DFT results

When recoil-free γ-ray resonance absorption by iridium-193 in AsCoIrO6 in No. 163 is calculated with DFT (r2SCAN), the δ(Ir) relative to metallic Ir is -0.16 mm/s.